First-principles data

compound; functional; result
cubic CsPbBr3 (110) covered by tetragonal SnF4 (001), coincidence cell 2; r2SCAN+rVV10 with HSE06 band edges; "valence band offset of SnF4 with respect to CsPbBr3 -6.25 eV; conduction band offset of SnF4 with respect to CsPbBr3 -1.72 eV"
P4/mbm RbAlF4(100) on P21/m V2O5(001); r2SCAN+rVV10 with HSE06 band edges; "valence band offset of RbAlF4 with respect to V2O5 -0.238 eV; conduction band offset of RbAlF4 with respect to V2O5 6.59 eV"
hexagonal ZnO (10-10) covered by orthorhombic MgTi2O5 (110); r2SCAN+rVV10 with HSE06 band edges; "valence band offset of MgTi2O5 with respect to ZnO -0.736 eV; conduction band offset of MgTi2O5 with respect to ZnO 1.19 eV"
InSe (0001) (P63/mmc) covered by cubic GaAs (111)A, coincidence cell 2; r2SCAN+rVV10 with HSE06 band edges; "valence band offset of GaAs with respect to InSe 1.31 eV; conduction band offset of GaAs with respect to InSe 1.50 eV"
orthorhombic Bi2TeO5 (100) covered by hexagonal MoS2 (0001); r2SCAN+rVV10 with HSE06 band edges; "valence band offset of MoS2 with respect to Bi2TeO5 0.414 eV; conduction band offset of MoS2 with respect to Bi2TeO5 -1.23 eV"
cubic AlP (110) covered by cubic ZnSe (110); r2SCAN+rVV10 with HSE06 band edges; "valence band offset of ZnSe with respect to AlP 0.0346 eV; conduction band offset of ZnSe with respect to AlP 0.111 eV"
SiO2 (100) (P41212) covered by trirutile Bi2MgO6 (110); r2SCAN+rVV10 with HSE06 band edges; "valence band offset of Bi2MgO6 with respect to SiO2 0.176 eV; conduction band offset of Bi2MgO6 with respect to SiO2 -6.31 eV"
P63mc CdS(10-10) on C2/c Lu2SiO5(10-1); r2SCAN+rVV10 with HSE06 band edges; "valence band offset of CdS with respect to Lu2SiO5 1.90 eV; conduction band offset of CdS with respect to Lu2SiO5 -2.43 eV"